Calculated properties

Calculations on chalcopyrite AgInS2 (I-42d) (-1.5% uniaxial strain along [110]) with HSE yield an a-axis length of 5.864 Å, a c-axis length of 11.48 Å, a mass per unit volume of 4.826 g/cc, a mean NN distance of 2.497 Å, a minimum first-shell distance around S of 2.473 Å and a longest S bond length in the first coordination shell of 2.572 Å. In experiments on unstrained AgInS2 (chalcopyrite, I-42d), the density is 5 g/cm³ (X-ray). In experiments on unstrained AgInS2 (chalcopyrite, L.T., I-42d), a = 5.828, c = 11.19 Å (298 K).
With r²SCAN, we obtain for Si₃C₂Sn (P3m1, No. 156) (under 4 GPa pressure) an a-axis length of 3.437 Å, a c-axis length of 17.39 Å, a mass per unit volume of 4.239 g/cc, a mean NN distance of 2.003 Å, a minimum first-shell distance around C of 1.858 Å and a longest C bond length in the first coordination shell of 2.193 Å.
With GGA-PBEsol, we obtain for CoNiCu₆ (Cmmm, No. 65) an a-axis length of 2.643 Å, a unit-cell edge length b of 4.082 Å, a c-axis length of 16.48 Å, a mass per unit volume of 9.318 g/cc and a mean NN distance of 2.427 Å.
Calculations on Bi4Ge3O12 (I4/mmm) (+4.5% uniaxial strain along [110]) with r2SCAN+D3(BJ) yield an a-axis length of 3.792 Å, a c-axis length of 31.75 Å, a mass per unit volume of 9.068 g/cc, a mean NN distance of 2.006 Å, a minimum first-shell distance around O of 1.742 Å and a longest O bond length in the first coordination shell of 2.286 Å. When unstrained Bi4Ge3O12 (I-43d) is measured, the density is 7.13 g/cm³ (298 K).